DFT results

We ran r²SCAN on Rh3 Sr2 Zn1 (R3̄m) and found that its C11 is 158 GPa, its C12 is 82.5 GPa, its C13 is 61.9 GPa, its C33 is 169 GPa, its C44 is 29.7 GPa and its C14 is 3.3 GPa.
We ran r²SCAN on HoGa2 (P6/mmm) and found that its C11 is 201 GPa, its C12 is 64.7 GPa, its C13 is 33.1 GPa, its C33 is 127 GPa and its C44 is 59.2 GPa.
When BaS₂O₇ (barium pyrosulfate) (P1̄) is calculated with r²SCAN, the C44 is 17.3 GPa, the C55 is 10.2 GPa, the C66 is 3.9 GPa, the C14 is -7.3 GPa, the C15 is -1.0 GPa and the C16 is -1.1 GPa.
We ran r²SCAN on Zr2TiNbN (P4/mmm) and found that its C11 is 266 GPa, its C12 is 102 GPa, its C13 is 113 GPa, its C33 is 289 GPa, its C44 is 94.0 GPa and its C66 is 80.9 GPa.
We ran r²SCAN+rVV10 on C₂₂H₁₆F₆O₂S₂ (P1̄) and found that its C45 is -1.5 GPa, its C46 is -1.0 GPa and its C56 is 3.2 GPa.
We ran r²SCAN on Ag1 Au1 La2 Zn4 (Amm2) and found that its C44 is 10.1 GPa, its C55 is 30.5 GPa and its C66 is 32.5 GPa.
We ran r²SCAN on Ni7Pt3 (C2/m) and found that its C46 is 4.0 GPa.
We ran r²SCAN+U on B1 Cs1 Fe1 O11 P3 (Pnma) and found that its C44 is 37.7 GPa, its C55 is 52.6 GPa and its C66 is 41.8 GPa.
We ran r²SCAN on CaPO3 (P21/c) and found that its C44 is 16.9 GPa, its C55 is 34.7 GPa, its C66 is 19.3 GPa, its C15 is 0.4 GPa, its C25 is -3.5 GPa and its C35 is -6.1 GPa.
When F4 Fe1 Sr1 (I4/mcm) is calculated with r²SCAN+U, the C11 is 89.9 GPa, the C12 is 53.0 GPa, the C13 is 54.7 GPa, the C33 is 130 GPa, the C44 is 26.7 GPa and the C66 is 30.6 GPa.
We ran r²SCAN on Mn1 Ti1 Zr1 (Imma) and found that its C11 is 172 GPa, its C12 is 56.6 GPa, its C13 is 50.2 GPa, its C22 is 145 GPa, its C23 is 56.4 GPa and its C33 is 134 GPa.
We ran r²SCAN on Gd₂CuO₄ (gadolinium cuprate) (Cmce) and found that its C44 is 49.5 GPa, its C55 is 25.6 GPa and its C66 is 8.9 GPa.